| Compound | Space group | Functional | Result |
|---|---|---|---|
| PdGe (palladium monogermanide) | P6_3/mmc | r2SCAN | zz component of the Pd electric-field-gradient tensor in its principal axis system -7.08 ×10²¹ V/m²; Pd quadrupolar asymmetry parameter ηQ 0.00; abs(CQ) for Pd 113 MHz; highest nuclear quadrupole resonance frequency of palladium 33.9 MHz; zz component of the Ge electric-field-gradient tensor in its principal axis system -0.32 ×10²¹ V/m²; Ge quadrupolar asymmetry parameter ηQ 0.00 |
| ZrFeZn2 | Cmcm | r2SCAN | zz component of the Zn electric-field-gradient tensor in its principal axis system 3.18 ×10²¹ V/m²; Zn quadrupolar asymmetry parameter ηQ 0.19; abs(CQ) for Zn 9.38 MHz; highest nuclear quadrupole resonance frequency of zinc 2.79 MHz |
| β-protactinium hydride | - | r2SCAN | zz component of the H electric-field-gradient tensor in its principal axis system -0.19 ×10²¹ V/m²; H quadrupolar asymmetry parameter ηQ 0.27; abs(CQ) for H 0.013 MHz; highest nuclear quadrupole resonance frequency of hydrogen 0.010 MHz |
| Sm2Mn2Fe15 | R-3m | r2SCAN | zz component of the Mn electric-field-gradient tensor in its principal axis system 5.51 ×10²¹ V/m²; Mn quadrupolar asymmetry parameter ηQ 0.00; abs(CQ) for Mn 43.9 MHz; highest nuclear quadrupole resonance frequency of manganese 13.2 MHz |
| Rh6Zn5B | Immm | r2SCAN | zz component of the B electric-field-gradient tensor in its principal axis system 0.44 ×10²¹ V/m²; B quadrupolar asymmetry parameter ηQ 0.76; abs(CQ) for B 0.433 MHz; highest nuclear quadrupole resonance frequency of boron 0.236 MHz |
| Cu3Zn4Ga | Pmma | r2SCAN | zz component of the Ga electric-field-gradient tensor in its principal axis system -1.76 ×10²¹ V/m²; Ga quadrupolar asymmetry parameter ηQ 0.47; abs(CQ) for Ga 7.29 MHz; highest nuclear quadrupole resonance frequency of gallium 3.78 MHz |
| CsRbFe2Cl8 | C2/m | r²SCAN+U+rVV10 | zz component of the Cs electric-field-gradient tensor in its principal axis system -7.67 ×10²¹ V/m²; Cs quadrupolar asymmetry parameter ηQ 0.78; abs(CQ) for Cs 0.636 MHz; highest nuclear quadrupole resonance frequency of cesium 0.127 MHz; zz component of the Rb electric-field-gradient tensor in its principal axis system -4.31 ×10²¹ V/m²; Rb quadrupolar asymmetry parameter ηQ 0.55 |
| Ca3ScZr2As6 | C2/m | r2SCAN | zz component of the Sc electric-field-gradient tensor in its principal axis system -0.63 ×10²¹ V/m²; Sc quadrupolar asymmetry parameter ηQ 0.04; abs(CQ) for Sc 3.37 MHz; highest nuclear quadrupole resonance frequency of scandium 0.722 MHz; zz component of the Zr electric-field-gradient tensor in its principal axis system -1.33 ×10²¹ V/m²; Zr quadrupolar asymmetry parameter ηQ 0.01 |
| In2AsP | I-42d | r²SCAN+rVV10 | zz component of the In electric-field-gradient tensor in its principal axis system -1.44 ×10²¹ V/m²; In quadrupolar asymmetry parameter ηQ 0.95; abs(CQ) for In 26.8 MHz; highest nuclear quadrupole resonance frequency of indium 4.12 MHz; zz component of the As electric-field-gradient tensor in its principal axis system -0.50 ×10²¹ V/m²; As quadrupolar asymmetry parameter ηQ 0.00 |
| LaO (lanthanum monoxide) | I-43m | r²SCAN+rVV10 | zz component of the La electric-field-gradient tensor in its principal axis system -37.7 ×10²¹ V/m²; La quadrupolar asymmetry parameter ηQ 0.00; abs(CQ) for La 188 MHz; highest nuclear quadrupole resonance frequency of lanthanum 40.2 MHz; zz component of the O electric-field-gradient tensor in its principal axis system -2.04 ×10²¹ V/m²; O quadrupolar asymmetry parameter ηQ 0.00 |
| BaEu | P4/nmm | r2SCAN | zz component of the Ba electric-field-gradient tensor in its principal axis system -4.02 ×10²¹ V/m²; Ba quadrupolar asymmetry parameter ηQ 0.00; abs(CQ) for Ba 22.9 MHz; highest nuclear quadrupole resonance frequency of barium 11.5 MHz; zz component of the Eu electric-field-gradient tensor in its principal axis system 4.50 ×10²¹ V/m²; Eu quadrupolar asymmetry parameter ηQ 0.00 |
| CaLa3Co8P8 | P4/mmm | r2SCAN | zz component of the Ca electric-field-gradient tensor in its principal axis system -0.77 ×10²¹ V/m²; Ca quadrupolar asymmetry parameter ηQ 0.00; abs(CQ) for Ca 0.763 MHz; highest nuclear quadrupole resonance frequency of calcium 0.163 MHz |
| Sr2GaVO6 | Fm-3m | r2SCAN | zz component of the Sr electric-field-gradient tensor in its principal axis system 0.00 ×10²¹ V/m²; zz component of the Ga electric-field-gradient tensor in its principal axis system 0.00 ×10²¹ V/m²; zz component of the V electric-field-gradient tensor in its principal axis system 0.00 ×10²¹ V/m²; zz component of the O electric-field-gradient tensor in its principal axis system 5.87 ×10²¹ V/m²; O quadrupolar asymmetry parameter ηQ 0.00; abs(CQ) for O 3.63 MHz |
| Ca2Cu6P5 | I4/mmm | r2SCAN | zz component of the Ca electric-field-gradient tensor in its principal axis system -0.16 ×10²¹ V/m²; Ca quadrupolar asymmetry parameter ηQ 0.00; abs(CQ) for Ca 0.157 MHz; highest nuclear quadrupole resonance frequency of calcium 0.034 MHz |
| AgCrF7 | Pnma | r2SCAN | zz component of the Ag electric-field-gradient tensor in its principal axis system 17.5 ×10²¹ V/m²; Ag quadrupolar asymmetry parameter ηQ 0.05; zz component of the Cr electric-field-gradient tensor in its principal axis system 8.27 ×10²¹ V/m²; Cr quadrupolar asymmetry parameter ηQ 0.09; abs(CQ) for Cr 30.0 MHz; highest nuclear quadrupole resonance frequency of chromium 15.0 MHz |
| Ca10Pt7Si3 | P6_3/mcm | r2SCAN | zz component of the Si electric-field-gradient tensor in its principal axis system -2.11 ×10²¹ V/m²; Si quadrupolar asymmetry parameter ηQ 0.46 |